First-principles data

Task: estimate the r²SCAN with semicore states result for a Ga atom (bonded to 4 O at 1.80 to 1.94 Å) in amorphous InGaZnO4 of low density (4.75 g/cm³) (defect-free, quenched sample 2) (remark: such values missed their lab check; a learned potential made the glass).
Answer: ⁷¹Ga quadrupole coupling C_Q (eQV_zz/h) -20.9 MHz